According to RPBE on r2SCAN geometries, dissolved Mn in molybdenum hemicarbide (space group Pbcn) (element-rich limits at μi = μi(pure element) or where a vacancy formation energy reaches zero, other compounds neglected) (remark: the same calculation in r2SCAN missed its lab check; this route is in doubt) has an equilibrium activation energy Q for diffusion via Mo vacancies in the Mo-rich limit, measured from its lowest-energy site of 4.86 eV and an equilibrium activation energy for diffusion by the Mo vacancy mechanism, relative to its most stable site (C-rich limit) of 4.59 eV. At the RPBE on r2SCAN geometries level, dissolved Ge in molybdenum monophosphide (space group P-6m2) (element-rich limits at μi = μi(pure element) or where a vacancy formation energy reaches zero, other compounds neglected) (remark: the same calculation in r2SCAN missed its lab check; this route is in doubt) shows an equilibrium activation energy Q for diffusion via Mo vacancies in the Mo-rich limit, measured from its lowest-energy site of 9.30 eV and an equilibrium activation energy for diffusion by the Mo vacancy mechanism, relative to its most stable site (P-rich limit) of 5.53 eV. According to r2SCAN, dissolved Li in trimolybdenum silicide (space group Pm-3n) (element-rich limits at μi = μi(pure element) or where a vacancy formation energy reaches zero, other compounds neglected) (remark: this method missed its lab check) has an equilibrium activation energy Q for diffusion via Mo vacancies in the Mo-rich limit, measured from its lowest-energy site of 4.92 eV and an equilibrium activation energy for diffusion by the Mo vacancy mechanism, relative to its most stable site (Si-rich limit) of 4.06 eV. According to RPBE on r2SCAN geometries, dissolved Pt in intermetallic Mo₃Al (space group Pm-3n) (element-rich limits at μi = μi(pure element) or where a vacancy formation energy reaches zero, other compounds neglected) (remark: the same calculation in r2SCAN missed its lab check; this route is in doubt) has an equilibrium activation energy Q for diffusion via Mo vacancies in the Mo-rich limit, measured from its lowest-energy site of 5.92 eV and an equilibrium activation energy for diffusion by the Mo vacancy mechanism, relative to its most stable site (Al-rich limit) of 5.01 eV.